Within r²SCAN, the AlPtNb(331) surface in F-43m (remark: may be polar) is found to have a specific surface energy of 2.3 J/m².
the Ti3O(20-21) surface in P6/mmm was studied in r²SCAN, where its specific surface energy equals 2.3 J/m².
The (10-11) surface of MoO3 in P31c was studied in r2SCAN+U, where its specific surface energy equals 0.4 J/m².
the TaPdBaKO6(11-20) surface in P63mc was studied in r2SCAN+rVV10, where its specific surface energy equals 1.5 J/m².
Within r2SCAN+rVV10, the ZnMgP2Se6(031) surface in P21 is found to have a specific surface energy of 0.3 J/m².
The (100) surface of Mg17Cd12 in I-43m was studied in r²SCAN, where its specific surface energy equals 0.6 J/m².
Within r²SCAN, the (201) surface of Mg15Te4Se11 in P21 is found to have a specific surface energy of 0.5 J/m².
Within r²SCAN, the NbMnLa2O6(010) surface in P21/c is found to have a specific surface energy of 1.0 J/m².